rutile magnesium fluoride, Nb_Mg | HSE06 | nearest-neighbour Nb–F distance, charge state +3: 1.91 Å | Δr(Nb) from the lattice site, q = +3: 0.50 Å | nearest-neighbour Nb–F distance, charge state +2: 1.93 Å | Δr(Nb) from the lattice site, q = +2: 0.00 Å | nearest-neighbour Nb–F distance, charge state +1: 2.03 Å | Δr(Nb) from the lattice site, q = +1: 0.01 Å